Sn on In's site in In4Sn3O12 (P1) (site 1a at 0.53 0.29 0.18, in the growth that favours it most) was studied in r2SCAN with HSE06 band edges (remark: further charges may be stable; Its formation energy is below zero at every Fermi level, so either the crystal takes up this defect in bulk, or a competing phase that would limit it isn't listed), where its formation energy with Fermi level at valence band top (charge +1) equals -3.10 eV and its formation energy with Fermi level at valence band top (charge 0) equals -0.36 eV.

the (101) CdGeSr surface (Pnma, No. 62) (outermost layer SrGe, subsurface Sr) was studied in DFT-r2SCAN, where its tensile surface stress averaged over directions equals 0.8 N/m.

Within DFT-r2SCAN, the (001) monoclinic bismuth manganese trioxide surface (C2/c, No. 15) (outermost layer BiO, subsurface O and, on the other side, outermost layer O, subsurface Mn) is found to have a mean surface energy of 1.15 J/m² and a mean tensile surface stress averaged over directions of 0.5 N/m.

Within DFT-r2SCAN, the (010) surface of Ca2TaN3 (Cmc21) (ending in N over Ca2Ta) is found to have a surface energy of 1.46 J/m².

the (110) Ni2SnZr2 surface (P4/mbm, No. 127) (outermost layer half a layer of Sn, subsurface Zr) was studied in DFT-r2SCAN, where its outer atoms move out from slab middle (Sn) equals -0.05 Å.

A chemically disordered alloy of (YxCa1−x)2Ru2O7 (x = 0.25) (Fd-3m, No. 227) was studied in DFT-r2SCAN, where its formation energy equals -2.12 eV per atom.

Within r2SCAN+rVV10, FeNiSe2 (P-4m2, No. 115) is found to have a formation energy of -0.34 eV per atom.

Within r2SCAN+rVV10, tellurium disulfide (P-3m1, No. 164) is found to have a volume of 24.5 Å³ per atom.

Within DFT-r2SCAN, the (20-1) Ag3AuCa2 surface (Cm, No. 8) (outermost layer Au, subsurface CaAg) is found to have a work function of 3.56 eV.

Within r2SCAN with HSE06 band edges, the F_O defect in In2MoO6 (P4_2/mnm, No. 136) (Wyckoff 4f, x = 0.28, y = 0.28, z = 0) (remark: further charges may be stable; Its formation energy is below zero at every Fermi level, so either the crystal takes up this defect in bulk, or a competing phase that would limit it isn't listed) is found to have a unpaired electrons (charge +1) of 0.00 and a unpaired electrons (charge 0) of 1.

The Vac_O defect in Ba2O5W (Pnma, No. 62) (4a site at (0, 0, 0)) was studied in r2SCAN with HSE06 band edges (remark: further charges may be stable), where its emission width at 300 K (hole capture at charge +1) equals 0.70 eV.

the (110) Br4FeLi2 surface (Cmmm, No. 65) (outermost layer half a layer of Li, subsurface 2 Br, from the bulk band edges) was studied in r2SCAN+U, where its electron affinity equals 2.50 eV.

Within DFT-HSE06, a nearest-neighbor B_Si–Sc_Si pair in 4H-carborundum (remark: shallow levels aren't counted) is found to have a highest stable charge of 0 e and a lowest stable charge of -2 e.

Within r2SCAN with HSE06 band edges, the La_Sr defect in double perovskite strontium yttrium tantalate (remark: further charges may be stable) is found to have a unpaired electrons (charge +1) of 0.00 and a unpaired electrons (charge 0) of 1.

the (101) PdScY surface (Pnma, No. 62) (outermost layer YPd, subsurface Y) was studied in DFT-r2SCAN, where its outer atoms move out from slab middle (Pd) equals -0.19 Å and its outer atoms move out from slab middle (Y) equals 0.00 Å.

Within r2SCAN with HSE06 band edges, the Na_Ca defect in calcium dihydrogen pyrophosphate (C2/c, No. 15) (defect formation energy minimized over growth conditions) (remark: further charges may be stable) is found to have a formation energy with Fermi level at valence band top (charge 0) of 0.91 eV and a formation energy with Fermi level at valence band top (charge -1) of 3.36 eV.

Within DFT-r2SCAN, the (11-1) Fe6Ga5 surface (C2/m, No. 12) (outermost layer half a layer of Fe, subsurface Ga) is found to have a tensile surface stress averaged over directions of 2.1 N/m.

the (1-10) C2H6K3O8P surface (P-1, No. 2) (outermost layer H (out of HO), subsurface half a layer of H2O2, O (out of HO), H (out of HO), K, half a layer of H2O2, KH, O (out of HO) and O, from the bulk band edges) was studied in DFT-HSE06, where its ionization potential equals 6.38 eV.

The Hf_i defect in Hf3O8Si (I-42m, No. 121) was studied in DD-RSH-CAM (remark: further charges may be stable), where its transition level above valence band (+4/+2) equals 4.81 eV, its transition level below conduction band (+4/+2) equals 2.71 eV, its transition level above valence band (+2/+1) equals 5.97 eV, its transition level below conduction band (+2/+1) equals 1.55 eV, its transition level above valence band (+1/0) equals 6.04 eV and its transition level below conduction band (+1/0) equals 1.48 eV.

Within r2SCAN with HSE06 band edges, Rh vacancy in HgRh2Se4 (Fd-3m) (in the growth that favours it most) is found to have a formation energy with Fermi level at valence band top (charge +1) of 2.20 eV, a formation energy with Fermi level at valence band top (charge 0) of 2.61 eV, a formation energy with Fermi level at valence band top (charge -1) of 2.76 eV, a formation energy with Fermi level at valence band top (charge -2) of 3.54 eV and a formation energy with Fermi level at valence band top (charge -3) of 4.45 eV.

Within r2SCAN+U+rVV10, the (010) CoCl2·H2O surface (Pna2_1, No. 33) (outermost layer Cl, subsurface Cl and Co, from the bulk band edges) is found to have an electron affinity of 4.76 eV.

Within r2SCAN+rVV10, the (100) MnSb2Sr2 surface (Pnma, No. 62) (outermost layer half a layer of Sb, subsurface 2 Sb and Mn) is found to have a filled surface states above valence top of 0.43 eV, an empty surface states below conduction bottom of 0.18 eV and a tensile surface stress averaged over directions of -0.1 N/m.

Within DFT-HSE06, the (110) surface of BeZnSi2P4 (I-4) (ending in BeSiP2 over ZnSiP2, from the bulk band edges) is found to have an electron affinity of 4.11 eV.

Within DFT-HSE06, the Vac_S defect in Cu2MgSSiTe3 (Cm, No. 8) is found to have a transition level above valence band (0/-1) of 1.45 eV, a transition level below conduction band (0/-1) of 0.27 eV, a transition level above valence band (-1/-2) of 1.59 eV and a transition level below conduction band (-1/-2) of 0.13 eV.

Within r2SCAN with HSE06 band edges, the P_C defect in Al5C3N (P6_3mc, No. 186) (2a site at (0, 0, 0.35)) is found to have a unpaired electrons (charge +1) of 0.00 and a unpaired electrons (charge 0) of 1.

Interstitial Ag in C (Fd-3m) was studied in r2SCAN with HSE06 band edges, where its transition level above valence band (+1/0) equals 2.62 eV and its transition level below conduction band (+1/0) equals 2.69 eV.

Within DFT-HSE06, Al on Nb's site in BaAlNbO5 (C2/c) is found to have a transition level above valence band (-1/-2) of 1.59 eV and a transition level below conduction band (-1/-2) of 2.89 eV.

Within DFT-r2SCAN, the (11-20) AlCdGd3S7 surface (P6_3, No. 173) (outermost layer Gd, subsurface GdS3, S, Gd and S) is found to have an empty surface states below conduction bottom of 0.48 eV and a tensile surface stress averaged over directions of 0.1 N/m.

Within DFT-HSE06, a nearest-neighbor Al_Zn–Vac_Zn pair in zincblende zinc monoselenide (F-43m, No. 216) (remark: the host may rearrange around Al_Zn–v_Zn(+1); the host may rearrange around v_Zn(+1)) is found to have a binding energy (positive if they attract) (Fermi level at the valence band's top) of 0.23 eV.

The (001) surface of MoSi2-type Zr2Pd (I4/mmm) (ending in half a plane of Pd over Zr) was studied in DFT-r2SCAN, where its work function equals 4.27 eV.

A chemically disordered alloy of MgTe1−xSex (x = 0.75) (P6_3mc, No. 186) was studied in DFT-HSE06, where its calculated band gap with spin-orbit coupling equals 3.00 eV.

Al on Ge's site in LaGeBO5 (P31) was studied in r2SCAN with HSE06 band edges (remark: further charges may be stable), where its emission width at 300 K (electron capture at charge 0) equals 0.74 eV.